Simulation summary

| Formula | Case | Functional | Remark | Result |
|---|---|---|---|---|
| OH-terminated amorphous SiO2 (4.1 OH nm⁻²) | band of the Si-O stretch of OH bonded to Si (mixed with the bend of OH bonded to Si; motion of the slab's own bonds; one mode per cell) at the reacting site after the step O-H* + SiCl4 → O-SiCl3* + HCl, cell area 1.5 nm² | DFT (PBEsol) | not checked against measurements; one small patch, and a learned potential made the glass; the product may have lower forms; rough, from few k-points | absolute IR intensity A per cell (E ∥ surface, both directions summed) 410 km/mol |
| clean Si(001)-2×1 | band of the symmetric Si-H stretch of SiH3 bonded to Ge (one mode per cell) at the reacting site after the step SiH4(g) → SiH3* + H* (at neighbouring atoms of two dimers in one row (bare Ge and bare Ge)), 2.4 nm² cell | r2SCAN+rVV10 | not checked against measurements; this method's intensities are noisy on Si and Ge, and weak ones by twofold or more; the product may have lower forms | surface-normal component of the infrared intensity per cell 20 km/mol |
| Si0.5Ge0.5(100)-(2×1), with one H on each dimer atom | band of the torsion of CH3 bonded to N (mixed with the skeletal bend at Hf bonded to three N and Si; motion of the slab's own bonds; 4 modes per cell) at the reacting site after the step Si-H* + Hf(NMe2)4 → Si-Hf(NMe2)3* + HNMe2, 1.2 nm² cell | rev-vdW-DF2 | not checked against measurements; one random arrangement of the alloy; the product may have lower forms | surface-normal component of the infrared intensity per cell 11 km/mol |
| OH-terminated α-Al2O3(0001) with 15.3 bridging OH nm⁻² | band of the bend of CH bonded to two C and Hf (mixed with the C-C stretch of CH bonded to two C and Hf; the 4th highest in wavenumber of 8 such; 3 modes per cell) at the reacting site after the step O-H* + Hf(MeCp)2Me(OMe) → O-Hf(MeCp)2(OMe)* + CH4, cell area 1.4 nm² | DFT (PBEsol) | not checked against measurements; the product may have lower forms; rough, from few k-points | absolute IR intensity A per cell (E ∥ surface, both directions summed) 63 km/mol |